DFT results

1. m-hafnium oxide, interstitial C, charge +3, spin 1/2, about C1 symmetry, nucleus: O with 4 Hf at 2.10 to 2.26 Å, 3.01 Å from the atom with the most spin: r2SCAN on HSE06 geometries (remark: this charge is never the stable one; in a test radical the isotropic part was over 25% off the all-electron value) isotropic ¹⁷O hyperfine constant A_iso -6.04 MHz, ¹⁷O dipolar hyperfine coupling T (A∥ = a_iso + 2T) -2.99 MHz
2. α-quartz SiO2 (space group P3221), Al on Si's site next to As on Si's site, charge -1, spin 1/2, about C1 symmetry, nucleus: O with 1 As at 1.69 Å and 1 Al at 1.75 Å, 1.69 Å from the atom with the most spin: DFT-HSE06 (remark: this charge is never the stable one) isotropic ¹⁷O hyperfine constant A_iso -16.4 MHz, ¹⁷O dipolar hyperfine coupling T (A∥ = a_iso + 2T) -11.7 MHz, eQV_zz/h at the ¹⁷O nucleus -7.89 MHz, ηQ 0.28, integrated spin magnetization in the atom's Voronoi volume 0.059 electrons, s-projected spin magnetization within the atom's PAW sphere 0.002 electrons